{"formula": "Mo", "sg": "Im-3m", "case": "O-O pair (interstitial O), 108-site supercell, 3.87 Å apart, sharing 1 host neighbour, one O beside 4 Mo, one O beside 5 Mo", "xc": "RPBE on rescaled r2SCAN geometries", "remark": "not checked against measurements; the interaction reaches far, so further shells and periodic images may matter", "pair binding energy (positive when binding is favorable) [eV]": 0.331}